According to DFT (r2SCAN), (O$_2$)_i in low-density a-InGaZnO$_4$ (ρ = 5.53 g cm⁻³) (remark: a learned potential made the glass; not checked against measurements, and a related check on crystals missed) has a standard deviation over sites beside voids of the effective correlation energy U of 0.33 eV.
According to r2SCAN+rVV10, a top Hf atom (originally bonded to already come out onto the surface, 6.3 Å from its site, and has 6 F) carrying 2 NH2 (the surface has 2 F fewer) on F-covered monoclinic HfO$_2$($\bar{1}$11), 18.3 F atoms/nm² (1.31 nm² cell of a rebuilt version of the surface) (remark: the surface has many rebuilt forms, and lower ones may exist; the surface is metastable, as it has a lower form) has a Bader charge of the Hf atom of 2.73 e, a total Bader charge of the ligands of -1.10 e, an outward displacement of the Hf atom of -0.71 Å, a length of the Hf atom's shortest bond to the surface of 2.18 Å and a number of the Hf atom's remaining bonds to the surface of 2.
According to B3LYP-D4/C-PCM, Si–O bond cleavage by H$_3$PO$_4$ in the low-k organosilicate cluster model Si(CH$_3$)$_2$F-OSiH$_3$ in aqueous solution (microsolvated by 3 extra waters, 1 mol/L etchant, associative route) (remark: this method missed its lab check) has a Gibbs energy rise at 25 °C (between the two points that set ωB97M-V's barrier) of 83.9 kJ/mol.
At the r2SCAN-D4/SMD//B3LYP-D4 level, the aqueous reaction of water with the InSb model cluster In(OH)$_2$(H$_2$O)-SbH$_2$ that breaks the In–Sb bond (hydrolysis in pure water, 3 additional explicit water molecules) (remark: this method missed its lab check; the change with temperature is unreliable; the metal has fewer neighbors than in many solids, so may react far more easily than its film; the metal may hold too few waters; ωB97M-V's barriers on metals are below measured ones) shows a log10 of the Eyring rate per bond in s⁻¹ (80 °C, in pure water) of -5.4 and a log10 of the Eyring rate per bond in s⁻¹ (160 °C, in pure water) of -3.1.
At the optB88-vdW//rev-vdW-DF2 level, the reaction Ru(C2H5)Cp(CO)2* + O* → Ru(cyclo[CCHCHCHCH])(C2H5)(CO)2* + OH* on Ru(0001) (remark: this method puts whole depositions too far uphill; a ligand is bound by another atom than usual) shows a reaction energy (each species adsorbed separately) of -0.75 eV.
At the PBEsol + dilute-defect thermodynamics with r2SCAN vibrations level, Mo on Al's site in Al5Mo [R-3c] (site of multiplicity 18 and symmetry .2) (remark: not checked against measurements) shows a log10 of the equilibrium concentration per lattice site at 400 °C (stoichiometric crystal) of -14.9, a log10 of the equilibrium concentration per lattice site at 400 °C (0.2 at.% excess Al) of -19.2 and a log10 of the equilibrium concentration per lattice site at 400 °C (0.2 at.% excess Mo) of -2.9.
According to PBEsol on r2SCAN geometries, vacancy-mediated Ag diffusion in Si$_2$Ta [P6$_2$22, No. 180] (Si-site species + V_Si pair, chemical-potential range cut off by elemental precipitation or spontaneous vacancies, stability against other compounds not imposed) (remark: the same calculation in r2SCAN missed its lab check; diffusion in real samples may be far faster) has an activation energy of diffusion with equilibrium vacancies (Ta-rich) of 2.31 eV and an activation energy of diffusion with equilibrium vacancies (Si-rich) of 3.18 eV.
According to optB88-vdW//rev-vdW-DF2, MoO$_2$Cl$_2$* on CH$_3$-precovered Mo(110), 3.6 CH$_3$ nm⁻² (slab area 1.12 × 10⁻¹⁴ cm² per cell) (remark: the same calculation in rev-vdW-DF2 missed its lab check on clean surfaces; it may split as it lands) has a change in adsorption energy from the clean surface (positive if weaker) of 0.41 eV.
At the PBE0-D3(BJ)//ωB97X-D3(BJ) level, the gas-phase dissociative ionization e⁻ + SiEt(OMe)3 → Si(OMe)3⁺ + C2H5 + 2 e⁻ (remark: not checked against measurements) shows a thermochemical threshold energy at 0 K of 9.95 eV.
At the HSE06-D3(BJ)//r2SCAN+rVV10 level, the reaction O-SiMe3* + AlMe3 → O-AlMe2* + SiMe4 (inhibitor's displacement; following O-H* + SiMe3(NMe2) → O-SiMe3* + HNMe2; the grafted Si is bonded to one O of the surface) on alpha-cristobalite SiO$_2$ (101) surface, single silanol coverage 4.9 /nm² (slab model with a 1.63 nm² lateral cell) (remark: not checked against measurements) shows an adsorption energy before reaction (negative if bound) of -1.23 eV, a reaction energy (from the separated reactants to the separated products) of -0.87 eV, a reaction energy (from the separated reactants to the separated products, at the best site found) of -1.02 eV, a reaction energy (from the separated reactants to the adsorbed products, before desorption) of -1.36 eV and a desorption energy of the gaseous product of 0.49 eV.
According to rev-vdW-DF2//r2SCAN+rVV10, the reaction 1/2 H2(g) → H(surface) on H-adsorbed NiAl(110) (θ = 4.3 H/nm², initially adsorbate-free surface) (periodic surface cell, 0.92 nm² in area) (remark: r2SCAN+rVV10 missed its lab check) has a mean reaction energy (from zero up to this coverage) of -0.30 eV and a mean reaction energy (from 1.1 per nm² up to this coverage) of -0.30 eV.
According to HISS, interstitial H in the near-interface region of the Al$_2$O$_3$/GaN(0001) system (depth 4.6 Å in amorphous Al$_2$O$_3$ from interface 2 (N-polar (000$\bar{1}$) GaN/a-Al$_2$O$_3$), q = +1: bonded to 1 O, q = -1: bonded to 1 Al) (remark: one site in one model; its depth differs with its charge; the same calculation in HSE06 missed its lab check) has a transition level above valence band of GaN (+1/-1) of 3.34 eV.
According to CCSD(T)//ωB97X-D3(BJ), the exchange reaction TiF4(g) + AlCl3(g) → TiClF3(g) + AlCl2F(g) (remark: not checked against measurements) has a reaction enthalpy at 298 K of -3.0 kJ/mol.
According to DFT (r2SCAN), Al2O3 [R-3c] (corundum-type structure, in tension along [0001], other stresses relaxed) (remark: past the first instability in r2SCAN) has a stiffness of the softest long-wavelength acoustic wave (at 15% tensile strain) of -17.9 GPa and a stiffness of the softest long-wavelength acoustic wave (at 17.5% tensile strain) of -93.7 GPa.
According to hybrid DFT (HSE06), substitutional W on the Hf site in HfO$_4$Zr [P$\bar{1}$, No. 2] (chemically ordered alloy) has a distance from the W atom to its nearest neighbour, O (charge +2) of 1.85 Å, a displacement of the W atom from the lattice site (charge +2) of 0.03 Å, a distance from the W atom to its nearest neighbour, O (charge +1) of 1.91 Å, a displacement of the W atom from the lattice site (charge +1) of 0.05 Å, a distance from the W atom to its nearest neighbour, O (charge 0) of 2.02 Å and a displacement of the W atom from the lattice site (charge 0) of 0.04 Å.
According to r2SCAN+rVV10, PhSH adsorbed on Si(100)-(2×1), with one OH and one H on each dimer, and every OH on the same side of the row (coverage 0.85 per nm², intact) has a net Bader charge on the adsorbate of 0.05 e and a vacuum level shift on adsorption of -0.04 eV.
According to rev-vdW-DF2, *Al(C$_2$H$_5$)$_3$Cl → *Al(C$_2$H$_5$)$_3$ + *Cl on Al$_3$Ti(110) (Al-terminated) (remark: this method missed its lab check; only an estimate, as no saddle converged; a reactant or product has no intact minimum; further bonds break past the saddle) has an activation barrier from the adsorbed reactant of 0.43 eV.
At the r2SCAN on r2SCAN+rVV10 geometries level, 2H-WS2 (P63/mmc) with N on 1.56% of the S sites (5.7×10²⁰ cm⁻³) (bulk layered crystal, periodic array of neutral dopants, at the undoped r2SCAN+rVV10 lattice, no spin-orbit coupling) (remark: the same calculation in HSE06 missed its lab check) shows a calculated change in the band gap on doping (between the host-like band edges) of -0.088 eV.
At the scalar-relativistic ωB97M-V level, an isolated neutral Ir–Pb atom pair (state: lowest found, energy reference: free atoms) (remark: not checked against measurements) shows an interaction energy (0.45 Å apart) of 8217.1 eV, an interaction energy (0.5 Å apart) of 5706.2 eV, an interaction energy (0.6 Å apart) of 2982.1 eV, an interaction energy (0.7 Å apart) of 1676.6 eV, an interaction energy (0.8 Å apart) of 984.0 eV and an interaction energy (0.9 Å apart) of 597.9 eV.
According to DFT (r2SCAN), Al-site S at the [1$\bar{1}$0] symmetric tilt Σ3 (111) grain boundary in CsCl-type RuAl (Al-site substitution at the site of greatest compression, GB area per solute 0.62 nm²) (remark: not checked against measurements) has a segregation energy from a substitutional site in bulk RuAl (negative if bound) of -0.52 eV.
According to hybrid DFT (HSE06), wurtzite Al0.75Sc0.25N with Ga on 33.3% of the cation sites (stress-free, one quasi-random Al20Ga16Sc12N48 cell) (remark: the same calculation in r2SCAN+rVV10 missed its lab check) has an optical permittivity perpendicular to c of 4.90 and an optical permittivity along c of 5.07.
At the r2SCAN+rVV10//rev-vdW-DF2 level, the reaction H2* → 2 H* on Ir(111) precovered with 1.2 (MeCp) per nm² (slab area 1.61 × 10⁻¹⁴ cm² per cell) (remark: the same calculation in rev-vdW-DF2 missed its lab check on clean surfaces' barriers; a stray imaginary mode, so a lower structure may lie near; the saddle is mainly another motion than the bond's breaking) shows an activation barrier from the adsorbed reactant of 0.08 eV, a reverse activation barrier from the separately adsorbed products of 1.06 eV and an energy of the transition state relative to the gas-phase reactant of -0.01 eV.
At the DFT (r2SCAN) level, an O atom (neighbours Zn at 1.97 Å (which has 4 O), Zn at 2.00 Å (4 O), In at 2.08 Å (5 O), In at 2.37 Å (5 O); 2.54 Å from the defect) at an O vacancy holding two H (charge 0; as two H on metals; the missing O was bonded to 3 In and 1 Zn; nearest metals In at 2.1 Å, Zn at 2.1 Å, In at 2.2 Å, In at 2.6 Å and Zn at 2.9 Å) in amorphous ternary oxide containing indium and zinc in a mole ratio of 1 to 3 (remark: not checked against measurements; a learned potential made the glass; with the core hole its sign may differ) shows an initial-state O 1s binding-energy shift (relative to its element's mean in the defect-free film) of 0.08 eV and an initial-state O 1s binding-energy shift (relative to the same atom without the defect) of -0.38 eV.
At the a collision-limit estimate on ωB97M(2)//PBE0-D3(BJ) level, the gas-phase reaction TiI(OMe)3 → Ti(OMe)3 + I (remark: not checked against measurements) shows a log10 of an upper bound on the high-pressure rate constant in s⁻¹ (200 °C) of -12.8, a log10 of an upper bound on the high-pressure rate constant in s⁻¹ (300 °C) of -7.3 and a log10 of an upper bound on the high-pressure rate constant in s⁻¹ (400 °C) of -3.4.
At the RPBE//rev-vdW-DF2 level, C$_2$H$_5$* dissociation to C$_2$H$_4$* + H* at the (111) surface of copper (remark: not checked against measurements) shows a reaction energy (each species adsorbed separately) of 0.20 eV.
According to LAK on r2SCAN geometries, a Ga atom (bonded to 4 O at 1.84 to 1.89 Å) in amorphous In-Ga oxide (In:Ga = 1:5) (defect-free, quenched sample 2) (remark: such values missed their lab check; a learned potential made the glass) has a quadrupole coupling C_Q of ⁷¹Ga of -14.2 MHz.
At the rev-vdW-DF2 level, AbA-BcB-CbC-BcB-stacked 4-layer MoSe$_2$ (sites labeled bottom to top, uppercase for anions and lowercase for cations) (remark: not checked against measurements) shows a mean electrostatic potential at layer 2's atoms minus layer 1's (from the bottom) of -42.8 mV, a mean electrostatic potential at layer 3's atoms minus layer 2's (from the bottom) of -1.9 mV and a mean electrostatic potential at layer 4's atoms minus layer 3's (from the bottom) of -9.7 mV.
At the r2SCAN+rVV10 level, an S vacancy near the interface of amorphous HfO2 on monolayer MoS2 (1.5 Å into the monolayer MoS2 from interface 2, at a site bonded to 3 Mo, Fermi level at the VBM of monolayer MoS2, against orthorhombic S8) (remark: one site in one model; not checked against measurements) shows a formation energy (charge 0) of 3.03 eV and a formation energy (charge -2) of 6.16 eV.
According to LAK + Boltzmann transport with a constant mean free path, AsCaPt [I4$_1$md, No. 109] (cell and coordinates from the r²SCAN meta-GGA) (remark: not checked against measurements) has a transverse orbital magnetoresistance Δρ/ρ (averaged over three axes, with field times mean free path at 100 T nm) of 3.9 %, a transverse orbital magnetoresistance Δρ/ρ (averaged over three axes, with field times mean free path at 1000 T nm) of 82 %, a longitudinal orbital magnetoresistance Δρ/ρ (averaged over three axes, with field times mean free path at 100 T nm) of 1.2 % and a longitudinal orbital magnetoresistance Δρ/ρ (averaged over three axes, with field times mean free path at 1000 T nm) of 13 %.
At the LAK on r2SCAN geometries level, an In atom (neighbours O at 2.04, 2.09, 2.31 and 2.37 Å; H at 1.70 Å; nearest metal Zn at 3.14 Å; 1.7 Å from the defect) at an O vacancy holding one H (charge -1; as H on metal; the missing O was bonded to 4 In; nearest metals In at 1.9 Å, In at 2.1 Å, In at 2.3 Å, In at 2.6 Å and Zn at 3.1 Å) in amorphous In-Zn oxide (In:Zn = 1:1) (remark: such values missed their lab check, which had only other elements; a learned potential made the glass; it may ionize in a larger cell; metals trap two of the electrons, and in HSE06 such forms are almost never as stable as charge +1) shows a quadrupole coupling C_Q of ¹¹⁵In of -490 MHz and a field-gradient asymmetry η of 0.32.
At the DFT (r2SCAN) level, the W/W via interface, bcc (110) on both sides, with 7 B atoms/nm² at the interface (lower layer first, close-packed rows parallel) (remark: an idealized interface) shows a mean Bader charge of the interlayer's B atoms of -0.79 e and a shortest B-W distance of 2.15 Å.
At the PBE0-D3(BJ)//ωB97X-D3(BJ) level, the gas-phase abstraction Rh(cod)Cp + OH → Rh(cyclo[CH2CH2CHCHCH2CHCHCH])Cp + H2O (cod: 1,5-cyclooctadiene) (remark: the same calculation in ωB97M-V missed its lab check on activation energies) shows an activation enthalpy at 298 K (from separated reactants, doublet path) of -1.5 kJ/mol.